0.9 S/nm² adsorbed on the initially bare 4H-SiC (112̄0) surface, 1.07 nm² cell
functional: r2SCAN+rVV10
remark: from a provisional projection
avg. S–Si ICOHP, added S bonded to 1 C and 1 Si: -4.34 eV
mean ICOBI(S–Si) bond order, added S bonded to 1 C and 1 Si: 0.70
average S–C ICOHP of added S atoms bonded to 1 C and 1 Si: -7.63 eV
mean ICOBI(S–C) bond order, added S bonded to 1 C and 1 Si: 0.99